[BEEF-vdW] Hg2Zn3S4Se (Cm), (010) surface, 7.9 Å film: conduction band minimum below the vacuum level = 4.58 eV
[DFT (LDA)] pyrite-type iron ditelluride, (001)-oriented surface, thickness t = 12.4 Å: conduction band minimum below the vacuum level = 4.79 eV
[DFT-r2SCAN] monoclinic InSbTe4 (No. 12), (010)-oriented surface, thickness t = 6.5 Å: conduction band minimum below the vacuum level = 4.76 eV
[rVV10] orthorhombic HfNAt (No. 59), freestanding sheet, 1 layer thick: conduction band minimum below the vacuum level = 3.97 eV
[DFT-r2SCAN] Ge6SnSe8, neutral germanium monovacancy (V_Ge) in a sheet, calculated in a cell of 30 atoms: conduction band minimum below the vacuum level = 4.79 eV
[rVV10] trigonal Nb3SBr7 (No. 156), freestanding sheet, 2-layer slab (remark: doubtful): conduction band minimum below the vacuum level = 5.94 eV
[HSEsol] Pb3ZnSTe3 (Amm2), (010) surface, 11.8 Å film: conduction band minimum below the vacuum level = 3.64 eV
[DFT-PBEsol] hexagonal lanthanum fluoride selenide (No. 194), (11-20)-oriented surface, thickness t = 4.2 Å: conduction band minimum below the vacuum level = 4.04 eV
[r2SCAN+D3(BJ)] triclinic YPSe4 (No. 2), freestanding sheet, 2-layer slab: conduction band minimum below the vacuum level = 4.52 eV
[DFT-HSE06] Ga2PSb (P3m1), (11-20) surface, 4.1 Å film: conduction band minimum below the vacuum level = 3.52 eV
[r2SCAN+rVV10] tetragonal HfWO4 (No. 109), (110)-oriented surface, thickness t = 9.6 Å: conduction band minimum below the vacuum level = 4.29 eV
[HSEsol] orthorhombic InMnF3 (No. 40), (100)-oriented surface, thickness t = 6.1 Å (remark: not the ground state): conduction band minimum below the vacuum level = 2.34 eV
[r2SCAN+D4] CsTlF2 (C2/m), (010) surface, 8.3 Å film: conduction band minimum below the vacuum level = 1.08 eV
[DFT-r2SCAN] NaO3Cl (P213), (001) surface, 9.9 Å film: conduction band minimum below the vacuum level = 0.95 eV
[DFT-r2SCAN] monoclinic ScInZnSe3 (No. 11), (010)-oriented surface, thickness t = 3.9 Å: conduction band minimum below the vacuum level = 3.56 eV
[HSE12] trigonal CsRbPtC2 (No. 156), (11-20)-oriented surface, thickness t = 5.5 Å: conduction band minimum below the vacuum level = 0.50 eV
[DFT-PBEsol] monoclinic NbVO5 (No. 11), (010)-oriented surface, thickness t = 7.4 Å: conduction band minimum below the vacuum level = 5.02 eV
[r2SCAN+D3(BJ)] monoclinic Bi2In3SbTe9 (No. 8), freestanding sheet, 2-layer slab (remark: doubtful): conduction band minimum below the vacuum level = 5.04 eV
[N12-SX] tetragonal Ba2InO3Br (No. 129), (100)-oriented surface, thickness t = 6.4 Å: conduction band minimum below the vacuum level = 2.57 eV
[DFT-PBEsol] tetragonal ordered CdS0.4Se0.6 (No. 119), (100)-oriented surface, thickness t = 8.5 Å: conduction band minimum below the vacuum level = 4.35 eV
[DFT-r2SCAN] BaPbI, freestanding sheet: conduction band minimum below the vacuum level = 4.55 eV
[HSE06+D3(BJ)] triclinic CuS2C2O6F6 (No. 2), freestanding sheet, 1 layer thick: conduction band minimum below the vacuum level = 4.65 eV
[HISS] orthorhombic Cu2SiSe3 (No. 36), (100)-oriented surface, thickness t = 17.2 Å: conduction band minimum below the vacuum level = 3.41 eV
[DFT-r2SCAN] monoclinic Cs2Cd2SPo2 (No. 12), (010)-oriented surface, thickness t = 9.4 Å: conduction band minimum below the vacuum level = 2.87 eV